First-principles data

Within r2SCAN, Ti<sub>2</sub>Mo<sub>2</sub>Ni [I4/mmm] is found to have an imaginary part of the dielectric constant due to interband transitions at 0.5 eV of 83, an imaginary part of the dielectric constant due to interband transitions at 0.75 eV of 69, an imaginary part of the dielectric constant due to interband transitions at 1 eV of 49, an imaginary part of the dielectric constant due to interband transitions at 1.25 eV of 39, an imaginary part of the dielectric constant due to interband transitions at 1.5 eV of 34 and an imaginary part of the dielectric constant due to interband transitions at 2 eV of 34.